First-principles data

| formula | functional | remark | base-10 logarithm of the binding constant K at 25 °C |
|---|---|---|---|
| formation of [Ga(NH3)6]³⁺ from [Ga(NH3)5(H2O)]³⁺ and NH3 in water with loss of H2O | r2SCAN-D4/SMD//B3LYP-D4 with no outer waters | the same calculation in ωB97M-V/SMD missed its lab check; the method's mean absolute error on like measurements is 8.8 log units | 4.4 |